Computed values

With binary-encounter-Bethe (BEB) theory on Hartree-Fock orbitals with an ωB97M-V threshold, we obtain for gaseous GaMe2(CF3) (name: dimethyl(trifluoromethyl)gallium) (remark: this method missed its lab check) a total electron-impact ionization cross section at the peak of 12.5 Å².

With rev-vdW-DF2, we obtain for an ordered monolayer of the carboxylic acid C11H5F17O2 (R-COOH → RCOO* + ½ H2, R = 1H,1H,2H,2H-perfluorodecyl) on pristine RuAl(110) (grafting density 3.19 molecules/nm², 2 per simulation cell) (remark: r2SCAN+rVV10's magnetism here may be an artefact) a gauche defect count of the molecular tails of 0 per cell, a ⟨N_bonds⟩ (molecule–surface) of 2 per molecule and a mean d(O_mol–Ru_surf) of 2.11 angstrom.

With r2SCAN + one-dimensional multiphonon theory with HSE06 coupling, we obtain for H in an interstitial position adjacent to substitutional C on the Si site in quartz (silica) (P3221) (net spin moment: 1 μB for charge 0, 0 μB for charge -1, metastable defect configuration for charge -1) (remark: it has rearranged away from the named sites; one charge is never the lowest (negative U); such values missed their lab check badly, and real capture can be far faster) an electron-capture cross section of the 0 charge state at 300 K, direct multiphonon process of 1.2e-14 cm².

With harmonic transition-state theory on rev-vdW-DF2, we obtain for the reaction Ta((CH3)3CN)(N(CH3)2)N* → Ta((CH3)3CN)N* + N(CH3)2* on N-terminated ε-TaN(10-11) (remark: this method missed its lab check on barriers) a decadic logarithm of the forward rate coefficient in s⁻¹ at 200 °C of 2.5, a decadic logarithm of the forward rate coefficient in s⁻¹ at 300 °C of 4.2, a decadic logarithm of the forward rate coefficient in s⁻¹ at 400 °C of 5.5 and a 300 °C reverse rate constant per site at unit coverages, log10(k/s⁻¹) of 5.2.

With transition-state theory on PBEsol, we obtain for a single Hf adatom on monolayer MoS2 (remark: the same calculation in r2SCAN+rVV10 missed its lab check on barriers; the adatom is metastable, as it's lower once it enters or rearranges the surface; assumes that the spin changes freely along the path; the prefactor is assumed, and may be tenfold off) a Γ_hop per path in the second easiest direction at 25 °C of 320 s⁻¹, a Γ_hop per path in the second easiest direction at 100 °C of 46000 s⁻¹, a Γ_hop per path in the second easiest direction at 250 °C of 1.5e+07 s⁻¹ and a Γ_hop per path in the second easiest direction at 400 °C of 3.9e+08 s⁻¹.

Calculations on a complex of one oxygen vacancy and 2 hydrogen atoms near the interface of amorphous Al2O3 with the β-Ga2O3(-201) substrate (at a depth of 3.3 Å inside the β-Ga2O3, measured from interface 1) with hybrid DFT (HSE06) (remark: one site in one model; the passivant doesn't stay bonded at the defect; includes a wider rearrangement of the stack; its depth differs with its charge; this method missed its lab check) yield a (+4/+2) defect level above EV of β-Ga2O3 of 1.80 eV.

With r2SCAN on HSE06 geometries, we obtain for a vacancy on the O sublattice adjacent to substitutional Zr on the Hf site in baddeleyite-type hafnium oxide (charge +1, spin 1/2, on the O site with 3 Hf at a mean 2.08 Å, about C1 symmetry, nucleus: Hf with 7 O at 2.05 to 2.25 Å, 3.4 Å from the atom with the most spin) (remark: the isotropic part lacks core polarization) a ¹⁷⁷Hf Fermi contact hyperfine interaction of 14.0 MHz and an axial part (A∥ − A_iso)/2 of the ¹⁷⁷Hf hyperfine tensor of 0.38 MHz.

With DD-PBE0 on HSE06 geometries, we obtain for a vacancy on the In sublattice adjacent to substitutional O on the P site in ZB indium phosphide (charge -1, spin 1/2, about Cs symmetry, nucleus: O with 3 In at 2.18 Å, part of the defect, 4.82 Å from the atom with the most spin) a ¹⁷O hyperfine coupling (Axx + Ayy + Azz)/3 of 0.31 MHz, an electron–nuclear dipolar coupling constant T for ¹⁷O (A∥ = A_iso + 2T) of -0.13 MHz, a ¹⁷O CQ of 7.09 MHz and a N↑ − N↓ in the atom's Voronoi cell of 0.001 electrons.

With RPBE//rev-vdW-DF2, we obtain for the reaction Co(CH3CH(CH3)NC(CH2)NCH(CH3)CH3)* → Co* + CH3CH(CH3)NC(CH2)NCH(CH3)CH3* on Co/Si-terminated CoSi2(110) (remark: this method puts whole depositions too far uphill) a reaction energy at infinite separation of the adsorbed species of -0.36 eV.

With ωB97X-D3(BJ), we obtain for the bimolecular gas-phase abstraction step F + RhH(CO)4 → Rh(CO)4 + HF a reacting Rh-H bond length in reactant 1 of 1.58 angstrom, a first-reactant Mayer bond order for the Rh–H bond that undergoes reaction of 0.78 and a net charge on the Rh atom in reactant 1 by Hirshfeld partitioning of 0.16 e.

With DFT (r2SCAN), we obtain for a Zn atom (bonded to 4 O; to 5 O without the defect; 1.90 Å from the defect) at an O vacancy (charge 0; the missing O was bonded to 1 Ga and 2 Zn; nearest metals Zn at 1.4 Å, Ga at 1.7 Å, Zn at 1.9 Å, Ga at 3.1 Å and Ga at 3.4 Å) in amorphous Ga-Zn oxide (Ga:Zn = 1:1) (remark: not checked against measurements; a learned potential made the glass; with the core hole its sign may differ) an initial-state Zn 1s core-level shift (CLS) from the mean Zn binding energy in the defect-free film of 0.98 eV and a ΔEB(Zn 1s, initial state) with respect to the same site in the defect-free cell of 0.82 eV.

With hybrid DFT (HSE06), we obtain for substitutional Y on the Zr site in zircon-type ZrSiO4 (total magnetic moment 2 μB for q = +1 and 1 μB for q = 0) (remark: such energies were too low in their lab check) an Eem^vert (e⁻ capture, initial q = +1) of 5.10 eV and a vertical photoionisation energy for hole release from charge state +1 of 1.36 eV.

With ωB97M-V/SMD//B3LYP-D4, we obtain for aqueous Hf–N bond cleavage by HF and H3O⁺ in the Hf(OH)3-NH2 cluster model of an oxidized hafnium nitride surface (3 extra explicit H2O, [preassociated etchant] = 1 M, via initial coordination of the entering group to the metal) (remark: this method missed its lab check; the metal has fewer neighbors than in many solids, so may react far more easily than its film; the metal may hold too few waters; ωB97M-V's barriers on metals are below measured ones) a Gibbs free energy of activation ΔG‡ at 25 °C for the greatest climb from the reactants or any previously reached minimum of 40.2 kJ mol⁻¹ and a lg(k/s⁻¹) per bond from Eyring theory at 25 °C and c(preassociated etchant) = 1 mol/L of 5.7.

With r2SCAN+rVV10, we obtain for a free-standing (-111) film of 6 cation layers cut from monoclinic (P21/c) Hf0.5Zr0.5O2 (Hf and Zr in alternate planes, with 2 H2O taken up on each face, doped with 1 Ti for Hf per 44 Å² cell, dopants in the outermost cation layer at the face with the higher vacuum level before doping) (remark: not checked against measurements; sensitive to the arrangement of H) a ΔE_vac(doped) − ΔE_vac(undoped), both taken as the originally higher-E_vac face minus the originally lower one of 0.12 eV.

Calculations on adsorbed CH3CH(CH3)NC(CH2)NCH(CH3)CH3 → adsorbed CH3CH(CH3)NC(CH2)NC(CH3)CH3 + adsorbed H on η2-CuAl(001) with Al/Cu termination, lattice axes labelled so that b < c < a with optB88-vdW//rev-vdW-DF2 (remark: not checked against measurements) yield a reaction energy at infinite separation of the adsorbed species of 0.50 eV.

Calculations on an O atom (neighbours Ga at 1.85 Å (which has 4 O), In at 2.06 Å (5 O), In at 2.14 Å (6 O)) in amorphous phase of InGaZnO4 (270 K/ps quench) (defect-free, melt-quenched sample 5, broadened by 1 eV, energy scale aligned to the experimental peak of ZnO) with r2SCAN with a full core hole (remark: such values missed their lab check; a learned potential made the glass) yield an O K-edge XANES onset energy at σ = 0.25 Mb of 531.92 eV, a centroid energy of the O K-edge absorption spectrum between 528 and 548 eV of 538.60 eV, an energy of the 1st of 3 peaks in the oxygen K-edge X-ray absorption spectrum of 533.5 eV, an O K-edge absorption peak energy (2nd of 3 peaks) of 540.1 eV and an O K-edge absorption peak energy (3rd of 3 peaks) of 545.3 eV.

With PBEsol ΔSCF on r2SCAN geometries, we obtain for a native N interstitial adjacent to substitutional Sc on the Al site in wurtzite aluminum nitride (charge -1, atom: N with 1 N at 1.49 Å, 2 Al at 1.76 to 1.88 Å and 1 Sc at 2.05 Å, part of the defect) (remark: such values missed their lab check) a N 1s core-level shift relative to the perfect crystal of -0.67 eV.

With r2SCAN ΔSCF, we obtain for the metal atom (of those within 4 Å) whose 1s level changes most at interstitial H (charge +1) in non-crystalline In–Ga–Zn oxide with [In]:[Ga]:[Zn] = 10:1:1 (remark: not checked against measurements; a learned potential made the glass; some sites aren't minima in HSE06; some sites include a lasting rearrangement of the glass) a 1-sigma scatter of the In 3d core-electron binding energy shift (ΔCEBE) across 22 sites where the atom concerned is indium of 0.27 eV.

With PBE0-D3(BJ) on r2SCAN+rVV10 geometries, we obtain for the reaction Al-O + H2 → Al-H + H-O of one molecule with one Al-O bond in HfAl2O5 in the amorphous state (local environment of one typical 1.79 Å bond: 4 O around the attacked Al, 2 Al and 2 Hf around the departing O, with angles of 107°, 109° and 110° to the bond at the latter) (remark: barely checked against measurements; a learned potential made the glass; other bonds change too; probably about 0.2 eV too low, to judge by coupled cluster on molecules; the search is unsure in glasses with a metal; the attacked bond doesn't fully break) an E(TS) − E(free molecule) − E(empty glass) of 2.61 eV and an energy barrier relative to the most stable pre-reaction complex at the bond of 1.09 eV.

Calculations on TiF3 adsorbed on Si/Ti-terminated Ti5Si3(0001) with rev-vdW-DF2 (remark: the program warned about an electronic state) yield a shortest Ti(adsorbate)–Ti(surface) bond length of 2.59 angstrom, a shortest Ti-Si distance (adsorbate Ti, surface Si) of 2.84 angstrom, a shortest F-Ti distance (adsorbate F, surface Ti) of 2.05 angstrom and a r(Ti–F) within the adsorbate of 1.97 angstrom.

Calculations on H3PO4 attack on a Ga(OH)2(H2O)-PH2 cluster representing GaP with Ga–P bond rupture in aqueous medium (6 extra explicit H2O, [etchant] = 1 M, incoming ligand coordinates to the metal first) with r2SCAN-D4/SMD//B3LYP-D4 (remark: this method missed its lab check; includes the metal's uptake of water; the metal may hold too few waters) yield a free energy of the pre-reaction complex with respect to the isolated reactants at 25 °C of -30.8 kJ mol⁻¹, a ΔG of TS1 for Ga-O bond formation at 25 °C with respect to the separate reactants of -0.8 kJ mol⁻¹, a G(first intermediate) − G(separated reactants) at 25 °C (intermediate with the bond intact and a new non-water group on the metal) of -43.2 kJ mol⁻¹, a Gibbs free energy of the second transition state (H transfer) relative to the separated reactants at 25 °C of 9.4 kJ mol⁻¹, a ΔG(IM2) relative to isolated reactants (bond unbroken, new metal-bound group other than H₂O, T = 25 °C) of -30.7 kJ mol⁻¹ and a relative Gibbs energy of the post-reaction complex (25 °C, separated reactants as zero) of -47.1 kJ mol⁻¹.

With harmonic transition-state theory on RPBE//rev-vdW-DF2, we obtain for Ni(CH2CHCH2)* → Ni* + CH2CHCH2* on the Ni(111) surface a decadic logarithm of the forward rate coefficient in s⁻¹ at 200 °C of 2.7, a decadic logarithm of the forward rate coefficient in s⁻¹ at 300 °C of 4.3, a decadic logarithm of the forward rate coefficient in s⁻¹ at 400 °C of 5.4 and a 300 °C reverse rate constant per site at unit coverages, log10(k/s⁻¹) of 10.9.

Calculations on a surface Ir atom (bonded to H and 9 Ir, and to C of the adsorbate; 0.3 Å above the adsorbate-free surface's top heavy atom) beside the adsorbed product of the step C5H5* → C5H4* + H* (earlier: Cp is adsorbed alone) on bare (111)-oriented iridium surface (coverage 0.98 × 10¹⁴ cm⁻²) with r2SCAN ΔSCF on r2SCAN+rVV10 geometries (remark: its lab check passed, but had no case like this; the product may have lower forms) yield a binding energy of the Ir 4f7/2 photoemission line (zero at the Fermi level, calibrated using one measured line) of 60.60 eV, an Ir 4f7/2 chemical shift referenced to the substrate's own Ir 4f7/2 line of -0.21 eV, an initial-state term of ΔEB(Ir 4f7/2) relative to the substrate line of -0.35 eV and a final-state relaxation term in BE(Ir 4f7/2) − BE(substrate Ir 4f7/2) of 0.14 eV.

Calculations on the reaction Si2H6 → SiH3* + SiH3* (dissociative adsorption) on bare Al(111) facet (A = 1.10 nm² per surface cell) with rev-vdW-DF2//r2SCAN+rVV10 (remark: r2SCAN+rVV10 missed its lab check on barriers; a lower path may exist) yield a ΔE‡ (from the adsorbed state) of 1.28 eV, a ΔETS with reactants at infinite separation as reference of 0.96 eV and a ΔE‡_overall, largest rise from any state to a subsequent one of 1.28 eV.

Calculations on substitutional Te on the O site in baddeleyite (zirconia) (+2 charge state, on the oxygen site with 3 zirconium neighbors between 2.05 and 2.16 Å) with DFT (r2SCAN) yield a Bader charge on a single O atom at 4.6 Å from the defect centre of -1.33 e.

With hybrid DFT (HSE06), we obtain for substitutional La on the Al site adjacent to substitutional Ge on the Al site in α-alumina (charge 0, spin 1/2, about C1 symmetry, nucleus: Ge with 6 O at 1.94 to 2.15 Å, part of the defect and with the most spin) (remark: this charge is never the stable one; the isotropic part lacks core polarization) a ⁷³Ge principal hyperfine coupling constant of smallest magnitude of -1500 MHz, an intermediate-magnitude principal value of the ⁷³Ge hyperfine tensor of -1501 MHz and a ⁷³Ge principal hyperfine coupling constant (largest in magnitude) of -1511 MHz.

Calculations on an In atom (in C5H13InNO; bonded to C and O, and to 2 O of the surface) of the adsorbed product of the step O-InMe(dmp)* + H2O → O-In(OH)(dmp)* + CH4 (earlier: InMe2(dmp) binds at O-H and loses Me as CH4; dmp = 3-dimethylaminopropyl) on hydroxylated w-ZnO(0001) with a bridging OH coverage of 5.6 nm⁻² (coverage 0.92 × 10¹⁴ cm⁻²) with PBEsol ΔSCF on r2SCAN+rVV10 geometries (remark: its lab check passed, but had no case like this; the slab has an unscreened polarization field; the slab's own field lowers the top's lines by roughly 0.2 eV against the substrate's; its calibration, in a metal, may not carry over; the product may have lower forms) yield an In 3d5/2 core ionization energy (relative to the vacuum level of the surface with no adsorbate, calibrated using one experimental peak) of 447.39 eV.

Calculations on N in an interstitial position adjacent to N in an interstitial position in 4H-silicon carbide (P63mc) (4H polytype, charge -2, on the C site with 4 Si at 1.88 to 1.90 Å, atom: C with 2 N at 1.44 Å and 2 Si at 1.82 Å, 1.4 Å from the defect) with HSE06 ΔSCF on r2SCAN geometries (remark: such values missed their lab check) yield a ΔEB(C 1s) relative to the same site in the perfect lattice of 0.40 eV and a C 1s BE shift referenced to the mean over C sites in the pristine host of 0.37 eV.

Calculations on an O atom (bonded to 2 In and 2 Ga; 3.64 Å from the defect) at interstitial H (charge +1; as a hydroxyl; nearest metals In at 2.5 Å, In at 2.6 Å, In at 2.8 Å, In at 2.9 Å and Ga at 3.1 Å) in non-crystalline In–Ga–Zn oxide with [In]:[Ga]:[Zn] = 2:3:1 with HSE06 on r2SCAN geometries (remark: such values missed their lab check; a learned potential made the glass) yield a ¹⁷O quadrupole coupling constant (C_Q) of 2.19 MHz.

Calculations on migration of fluorine in the plane of the coincidence interface between Ir(111) and the Ti-terminated (111) face of TiN (16:13 heterointerface supercell, azimuthal angle 13.9°, misfit strain of 0.8% and 0.8% accommodated in TiN) with DFT (PBEsol) (remark: the same calculation in r2SCAN missed its lab check; an idealized interface; metastable, as the host can rebuild around the defect) yield an activation energy difference relative to bulk diffusion, along the easiest direction of -1.17 eV and an effective boundary activation energy with segregation, Qgb + E_seg, minus the bulk activation energy (lowest-Q direction) of -4.13 eV.

With PBEsol ΔSCF on r2SCAN+rVV10 geometries, we obtain for a C atom (bonded to 3 H and C; one of 4 alike) of intact adsorbed SiH2(NEt2)2 on bare (0001)-oriented ruthenium surface (coverage 0.63 × 10¹⁴ cm⁻²) (remark: its lab check passed, but had no case like this; at best metastable, as a reacted form is lower) a binding energy of the C 1s photoemission line (zero at the Fermi level, calibrated using one measured line) of 284.08 eV.

With r2SCAN + Landauer transport, we obtain for titanium replacing nickel at a Σ5 (210)[001] symmetrical tilt boundary in CsCl-structured NiAl (2.73 solutes per nm² of boundary) (remark: this method missed its lab check on pure metals' clean boundaries; may not be converged) an added area-specific resistance vs. the undoped boundary of 0.607 fΩ m², a resistance-area product of 1.42 fΩ m², an average probability of electron reflection of 59.2 % and a G/A (Landauer) of 0.4155 ×10¹⁵ S/m².